With DD-PBE0, we obtain for Cl_O in low-density a-InGaZnO4 (5.53 g/cm³) (O site originally coordinated by Ga (1.85 Å), Zn (1.93 Å) and In (2.14 Å)) (remark: a learned potential made the glass; not checked against measurements; one site in one model; the ion has left its site, so it's more like an interstitial near a neutral vacancy; includes a lasting rearrangement of the glass) an E_c − ε(+/-) of 0.19 eV.